Computed values

## Tl3SbS3 [R3m], +0.75% uniaxial strain along [11-20]
PBEsol results
volume: 26.8 Å³/atom

## Sn₅STe₄ [I4/mmm], +0.75% uniaxial strain along [001]
PET-OMAD-S (machine-learned potential) results
volume: 29.8 Å³/atom

## In5SbSe2Te7 [P3m1]
LDA results
volume: 28.5 Å³/atom

## ZrMoSiGe [Pmmm], at 6 GPa
PBEsol results
volume: 15.6 Å³/atom